DFT results

hybrid DFT (HSE06) predicts that the Cl(O)–V(O) pair in monoclinic zirconium oxide (charge -2, spin 1/2, on the O site with 4 Zr at a mean 2.21 Å and the O site with 3 Zr at a mean 2.09 Å, about C1 symmetry, nucleus: Zr with 7 O at 2.05 to 2.40 Å, 5.65 Å from the atom with the most spin) (remark: not checked against measurements) has a quadrupole coupling eQVzz/h of ⁹¹Zr of 23.3 MHz and a field-gradient asymmetry η of 0.69. DD-PBE0 on HSE06 geometries predicts that Ge on Hf's site in HfZrO4 (space group Pc) (polar orthorhombic phase, Hf and Zr in alternate (001) planes, charge -1, spin 1/2, about C1 symmetry, nucleus: Zr with 7 O at 2.06 to 2.29 Å, 3.45 Å from the atom with the most spin) (remark: this charge is never the stable one; the sign means little, as η is near 1) has a quadrupole coupling eQVzz/h of ⁹¹Zr of 18.3 MHz.